Calculated properties

When NaNCO (Cm) is calculated with rVV10, the volume is 13.8 Å3/atom.